Simulation summary

compound & space group & functional & result & experiment \\
\hline
Bi$_4$ThY$_3$ & No. 65 & r2SCAN & density 8.59 g/cm³; energy above competing phases 0 meV/atom; cohesive energy 4.47 eV/atom; states at Fermi level 0.29 per eV per atom & - \\
sodium tetrasulfide & No. 122 & r2SCAN & density 2.13 g/cm³; energy above competing phases -11 meV/atom; cohesive energy 3.04 eV/atom & density 2.08 g/cm³ \\
hafnium tritelluride & No. 11 & optB86b-vdW & density 8.11 g/cm³; energy above competing phases -7 meV/atom; states at Fermi level 0.33 per eV per atom & - \\
BaCu2O3 & Cmmm & r2SCAN+U & density 5.78 g/cm³; energy above competing phases 13 meV/atom & - \\
arsenopyrite-type RuSbTe & - & r2SCAN & density 8.64 g/cm³; energy above competing phases -37 meV/atom; cohesive energy 4.08 eV/atom & density 8.87 g/cm³ (arsenopyrite type, 298 K, X-ray density) \\
Al$_4$ScTa$_2$ & No. 139 & r2SCAN & density 6.92 g/cm³; energy above competing phases 25 meV/atom; cohesive energy 5.29 eV/atom; states at Fermi level 0.35 per eV per atom & - \\
O$_9$Ta$_3$Y & No. 11 & r2SCAN & density 8.48 g/cm³; energy above competing phases 2 meV/atom; cohesive energy 7.43 eV/atom & - \\
Se$_4$SiZn$_2$ & No. 82 & r2SCAN & density 4.84 g/cm³; energy above competing phases 25 meV/atom; cohesive energy 3.22 eV/atom & - \\